Q: What does r2SCAN+rVV10 give for Ru in an interstitial position in zinc-blende indium antimonide (F-43m, #216) (remark: the guest may have taken a host atom's site)?
A: The distance from the Ru atom to its nearest neighbour, Sb (charge +1) is 2.60 Å.